With DFT-HSE06, we obtain for B on Ga's site next to Ga on As's site in zinc-blende GaAs (F-43m) (charge +1, spin 1/2, about Cs symmetry, nucleus: As with 4 Ga at 2.44 to 2.47 Å, 4.04 Å from the atom with the most spin, mean of 2 alike) (remark: probably depends on the cell's size; the isotropic part lacks core polarization; in a test radical the isotropic part was over 25% off the all-electron value) an isotropic ⁷⁵As hyperfine coupling a of 41.8 MHz and an axial ⁷⁵As hyperfine coupling b (A∥ = a + 2b) of 26.2 MHz.